[r²SCAN+rVV10] SrCa₃Sb₄S₈F₄ (No. 1): G = 17 GPa, Young's modulus E = 43 GPa
[r2SCAN meta-GGA] GaGe₂Si₄As (No. 82): G = 60 GPa, Young's modulus E = 143 GPa
[r2SCAN meta-GGA] Ba₃Nb₄O₁₂ (No. 229): G = 115 GPa, Young's modulus E = 287 GPa
[r2SCAN meta-GGA] KNi₂In₉ (No. 191): G = 25 GPa, Young's modulus E = 64 GPa
[r2SCAN meta-GGA] TaNb₂Sn (No. 115): G = 39 GPa, Young's modulus E = 109 GPa
[r2SCAN meta-GGA] Hf₅TiN₅ (No. 12): G = 139 GPa, Young's modulus E = 351 GPa
[r2SCAN meta-GGA] Re₂BeB₂ (No. 127): G = 188 GPa, Young's modulus E = 476 GPa
[r2SCAN meta-GGA] NaCdSb (No. 62): G = 16 GPa, Young's modulus E = 43 GPa
[r²SCAN+U] Cu₃PdO₃ (No. 15): G = 22 GPa, Young's modulus E = 61 GPa
[r2SCAN meta-GGA] GeSi₈As₇ (No. 10): G = 21 GPa, Young's modulus E = 52 GPa
[r²SCAN+rVV10] TlGaAl2As4 (I-42m): G = 38 GPa, Young's modulus E = 97 GPa
[r2SCAN meta-GGA] Zn₄Se₃S (No. 215): G = 31 GPa, Young's modulus E = 81 GPa
[r2SCAN meta-GGA] RbGe₃As₃ (No. 62): G = 15 GPa, Young's modulus E = 36 GPa
[r2SCAN meta-GGA] K₄Pt₃S₅ (No. 193): G = 12 GPa, Young's modulus E = 31 GPa
[DFT (PBEsol)] BaTh₅P₄ (No. 164): G = 22 GPa, Young's modulus E = 58 GPa
[r²SCAN+rVV10] GePo (No. 198): G = 23 GPa, Young's modulus E = 56 GPa